Simulation summary

Calculations on the gas-phase reaction Zn(C₂H₅)₂ + N₂H₄ → Zn(NH₂NH)(C₂H₅) + C₂H₆ with transition-state theory with Eckart tunneling on PBE0-D3(BJ)//ωB97X-D3(BJ) (remark: the same calculation in ωB97M-V missed its lab check on rates) yield a log10 k_HPL at 100 °C (k in cm³/molecule/s) of -26.0, a log10 k_HPL at 200 °C (k in cm³/molecule/s) of -23.7, a log10 k_HPL at 300 °C (k in cm³/molecule/s) of -22.1 and a log10 k_HPL at 400 °C (k in cm³/molecule/s) of -20.9. With transition-state theory with Eckart tunneling on CCSD(T)//ωB97X-D3(BJ), we obtain for the gas-phase reaction BCl₃ + N₂H₄ → BCl₂NHNH₂ + HCl (remark: the same calculation in ωB97M-V missed its lab check on rates) a log10 k_HPL at 100 °C (k in cm³/molecule/s) of -15.1, a log10 k_HPL at 200 °C (k in cm³/molecule/s) of -14.8, a log10 k_HPL at 300 °C (k in cm³/molecule/s) of -14.6 and a log10 k_HPL at 400 °C (k in cm³/molecule/s) of -14.4. Calculations on the gas-phase oxidative addition CoCp(CO) + CH3OH → CoH(CH3O)Cp(CO) with transition-state theory with Eckart tunneling on CCSD(T)//ωB97X-D3(BJ) (remark: the same calculation in ωB97M-V missed its lab check on rates; needs a change of spin, so may be far slower; may be far slower at low pressure; its basis overbinds saddles with such heavy atoms, so the barrier is probably too low) yield a log₁₀ k_∞ at 100 °C (singlet PES, k_∞ in cm³ molec⁻¹ s⁻¹) of -20.5, a log₁₀ k_∞ at 200 °C (singlet PES, k_∞ in cm³ molec⁻¹ s⁻¹) of -19.4, a log₁₀ k_∞ at 300 °C (singlet PES, k_∞ in cm³ molec⁻¹ s⁻¹) of -18.7 and a log₁₀ k_∞ at 400 °C (singlet PES, k_∞ in cm³ molec⁻¹ s⁻¹) of -18.2. Calculations on the gas-phase protolysis MoO2Br2 + (CH3)3CNH2 → MoO2((CH3)3CNH)Br + HBr with transition-state theory with Eckart tunneling on PW6B95-D3(BJ)//ωB97X-D3(BJ) (remark: the same calculation in ωB97M-V missed its lab check on rates) yield a log10 k_HPL at 100 °C (k in cm³/molecule/s) of -21.0, a log10 k_HPL at 200 °C (k in cm³/molecule/s) of -19.8, a log10 k_HPL at 300 °C (k in cm³/molecule/s) of -19.1 and a log10 k_HPL at 400 °C (k in cm³/molecule/s) of -18.5. Calculations on the gas-phase reaction Si(CH3)3(N(CH3)2) + SiF(OH)(OSiH3)2 → Si(CH3)3(OSiF(OSiH3)2) + HN(CH3)2 (second reactant: a molecular model of a silanol beside a fluoride; surface modeled: silica) with transition-state theory with Eckart tunneling on PW6B95-D3(BJ)//ωB97X-D3(BJ) (remark: not checked against measurements) yield a log10 k_HPL at 100 °C (k in cm³/molecule/s) of -20.7, a log10 k_HPL at 200 °C (k in cm³/molecule/s) of -20.1, a log10 k_HPL at 300 °C (k in cm³/molecule/s) of -19.7 and a log10 k_HPL at 400 °C (k in cm³/molecule/s) of -19.4. Calculations on the gas-phase ligand exchange Ta((CH3)3CN)(N(CH3)2)3 + AlH3 → TaH((CH3)3CN)(N(CH3)2)2 + AlH2(N(CH3)2) with transition-state theory with Eckart tunneling on ωB97M-V//ωB97X-D3(BJ) (remark: not checked against measurements; in ωB97M-V at 300 °C it's limited by collisions, so only an upper bound; overstated, as the saddle lies below the reactants; the pair may be trapped as a complex) yield a log10 k_HPL at 100 °C (k in cm³/molecule/s) of -9.4, a log10 k_HPL at 200 °C (k in cm³/molecule/s) of -9.3, a log10 k_HPL at 300 °C (k in cm³/molecule/s) of -9.3 and a log10 k_HPL at 400 °C (k in cm³/molecule/s) of -9.3. With transition-state theory with Eckart tunneling on ωB97M-V//ωB97X-D3(BJ), we obtain for the gas-phase reaction HfCl4 + SiH3NHSiH3 → Hf(N(SiH3)2)Cl3 + HCl (second reactant: a molecular model of an imide bridge; surface modeled: silicon nitride) (remark: not checked against measurements; another of the model's groups binds in the highest saddle, which may lie too low) a log10 k_HPL at 100 °C (k in cm³/molecule/s) of -24.1, a log10 k_HPL at 200 °C (k in cm³/molecule/s) of -22.2, a log10 k_HPL at 300 °C (k in cm³/molecule/s) of -20.9 and a log10 k_HPL at 400 °C (k in cm³/molecule/s) of -19.9. Calculations on the gas-phase ligand exchange Ru(C2H5)Cp(CO)2 + AlH3 → RuH(C2H5)(CO)2 + AlH2Cp with transition-state theory with Eckart tunneling on PBE0-D3(BJ)//ωB97X-D3(BJ) (remark: not checked against measurements) yield a log10 k_HPL at 100 °C (k in cm³/molecule/s) of -20.4, a log10 k_HPL at 200 °C (k in cm³/molecule/s) of -18.8, a log10 k_HPL at 300 °C (k in cm³/molecule/s) of -17.9 and a log10 k_HPL at 400 °C (k in cm³/molecule/s) of -17.2. Calculations on the gas-phase reaction HfI₄ + CH₃OH → Hf(CH₃O)I₃ + HI with transition-state theory with Eckart tunneling on ωB97M-V//ωB97X-D3(BJ) (remark: this method missed its lab check on rates) yield a log10 k_HPL at 100 °C (k in cm³/molecule/s) of -14.2, a log10 k_HPL at 200 °C (k in cm³/molecule/s) of -14.1, a log10 k_HPL at 300 °C (k in cm³/molecule/s) of -14.0 and a log10 k_HPL at 400 °C (k in cm³/molecule/s) of -13.9. With transition-state theory with Eckart tunneling on PBE0-D3(BJ)//ωB97X-D3(BJ), we obtain for the gas-phase reaction HfCpCl3 + Si(OH)(CH3)(OSiH3)2 → Hf(OSi(CH3)(OSiH3)2)CpCl2 + HCl (second reactant: a molecular model of a silanol beside a methyl; surface modeled: a low-k organosilicate) (remark: not checked against measurements; overstated, as the saddle lies below the reactants) a log10 k_HPL at 100 °C (k in cm³/molecule/s) of -17.0, a log10 k_HPL at 200 °C (k in cm³/molecule/s) of -17.2, a log10 k_HPL at 300 °C (k in cm³/molecule/s) of -17.3 and a log10 k_HPL at 400 °C (k in cm³/molecule/s) of -17.3. Calculations on the gas-phase protolysis SiH2Cl2 + (CH3)2NNH2 → SiH2ClNHN(CH3)2 + HCl with transition-state theory with Eckart tunneling on r²SCAN-D4//ωB97X-D3(BJ) (remark: the same calculation in ωB97M-V missed its lab check on rates) yield a log10 k_HPL at 100 °C (k in cm³/molecule/s) of -18.7, a log10 k_HPL at 200 °C (k in cm³/molecule/s) of -17.9, a log10 k_HPL at 300 °C (k in cm³/molecule/s) of -17.4 and a log10 k_HPL at 400 °C (k in cm³/molecule/s) of -17.0. With transition-state theory with Eckart tunneling on CCSD(T)//ωB97X-D3(BJ), we obtain for the gas-phase ligand-exchange reaction SiH₃N(CH₃)₂ + BCl₃ → SiH₂ClN(CH₃)₂ + BHCl₂ (remark: not checked against measurements) a log10 k_HPL at 100 °C (k in cm³/molecule/s) of -22.3, a log10 k_HPL at 200 °C (k in cm³/molecule/s) of -20.8, a log10 k_HPL at 300 °C (k in cm³/molecule/s) of -19.8 and a log10 k_HPL at 400 °C (k in cm³/molecule/s) of -19.1.